Simulation summary

monoclinic HfO2 [P21/c], Si on Hf's site next to Sr on Hf's site, charge -2, atom: O with 1 Si at 1.66 Å, 1 Hf at 2.08 Å and 1 Sr at 2.41 Å, 1.7 Å from the defect by DFT (r2SCAN) -> ground-state Bader charge of O -1.50 e, defect-induced change in the Bader charge on oxygen -0.21 e